DFT results

Crystal & Symmetry & Case & Method & Remark & Result \\
\hline
O$_{12}$TeY$_{6}$ & R-3 & yttrium vacancy defect, in the growth that favours it most & r²SCAN with HSE06 band edges & further charges may be stable & ΔE$_{f}$(q = +1) with the Fermi energy at the VBM 4.17 eV; ΔE$_{f}$(q = 0) with the Fermi energy at the VBM 5.75 eV; ΔE$_{f}$(q = -1) with the Fermi energy at the VBM 7.38 eV; ΔE$_{f}$(q = -2) with the Fermi energy at the VBM 8.94 eV; ΔE$_{f}$(q = -3) with the Fermi energy at the VBM 11.14 eV \\
ordered In$_{0.5}$Ga$_{0.5}$N & Pmc2$_{1}$ & tin-on-indium substitution, in equilibrium with the phases into which the crystal would decompose & r²SCAN with HSE06 band edges & - & ΔE$_{f}$(q = +1) with the Fermi energy at the VBM -1.35 eV; ΔE$_{f}$(q = 0) with the Fermi energy at the VBM 0.23 eV \\
dizinc stannate (Zn$_{2}$SnO$_{4}$) & P4$_{1}$22 & zinc-on-tin antisite, in the growth that favours it most & r²SCAN with HSE06 band edges & further charges may be stable & ΔE$_{f}$(q = -1) with the Fermi energy at the VBM 4.23 eV; ΔE$_{f}$(q = -2) with the Fermi energy at the VBM 6.18 eV \\
sulvanite-type copper vanadium selenide & - & terbium-on-copper substitution, in the growth that favours it most & r²SCAN with HSE06 band edges & - & ΔE$_{f}$(q = +2) with the Fermi energy at the VBM 1.33 eV; ΔE$_{f}$(q = +1) with the Fermi energy at the VBM 1.71 eV; ΔE$_{f}$(q = 0) with the Fermi energy at the VBM 2.61 eV; ΔE$_{f}$(q = -1) with the Fermi energy at the VBM 4.01 eV \\
Ba$_{2}$C$_{6}$CaN$_{6}$O$_{6}$ & R-3 & nitrogen vacancy defect, in equilibrium with the phases into which the crystal would decompose & r²SCAN with HSE06 band edges & further charges may be stable & ΔE$_{f}$(q = +1) with the Fermi energy at the VBM -0.97 eV; ΔE$_{f}$(q = 0) with the Fermi energy at the VBM 2.14 eV; ΔE$_{f}$(q = -1) with the Fermi energy at the VBM 6.46 eV \\
post-titanite CaGe$_{2}$O$_{5}$ & - & cobalt-on-germanium substitution, site 4e at 0 0 0.25, in the growth that favours it most & r²SCAN with HSE06 band edges & - & ΔE$_{f}$(q = +1) with the Fermi energy at the VBM -0.48 eV; ΔE$_{f}$(q = 0) with the Fermi energy at the VBM 0.68 eV; ΔE$_{f}$(q = -1) with the Fermi energy at the VBM 3.12 eV; ΔE$_{f}$(q = -2) with the Fermi energy at the VBM 7.64 eV \\
Mg$_{4}$Se$_{6}$Sn & Cc & aluminum-on-tin substitution, in the growth that favours it most & r²SCAN+rVV10 with HSE06 band edges & - & ΔE$_{f}$(q = +1) with the Fermi energy at the VBM -0.33 eV; ΔE$_{f}$(q = 0) with the Fermi energy at the VBM 0.23 eV; ΔE$_{f}$(q = -1) with the Fermi energy at the VBM 1.23 eV \\
ordered In$_{0.5}$Al$_{0.5}$N & Pmc2$_{1}$ & indium-on-aluminum antisite, in equilibrium with the phases into which the crystal would decompose & r²SCAN with HSE06 band edges & - & ΔE$_{f}$(q = 0) with the Fermi energy at the VBM 0.28 eV \\